First-principles data

Crystal & Space group & System & Theory & Remark & Surface energy [J/m²] \\
\hline
Ga1 P1 S1 Zn1(010) surface & Pmn21, #31 & - & r2SCAN & - & 0.50 \\
HfCuGe & I4/mmm & (114) surface & PBEsol & - & 2.02 \\
Ga1 N4 P1 Zn2(103) surface & I-4, #82 & - & r2SCAN & may be polar & 2.41 \\
L10 NbIr(100) surface & - & - & r2SCAN+rVV10 & - & 3.23 \\